Calculated properties

With our DFT code (r²SCAN), we obtain for CuGaSe2, doped with 10^20.2 cm⁻³ Be, grown at 950 °C with anion share 1 and copper share 1 and 10^0 bar of hydrogen, annealed at 600 °C an acceptor level E$_A$ of 0.0408 eV.
Calculations on SnSe doped to 10^18.63 atoms/cm³ with sodium and to 10^19.4 atoms/cm³ with lead (grown at 300 °C, anion share 1) with VASP (PBEsol with hybrid band edges) yield a log₁₀ of the free-hole density n$_h$ in cm⁻³ of 18.64, an acceptor level E$_A$ of 0.00163 eV and a supersaturation Δμ of -0.188 eV.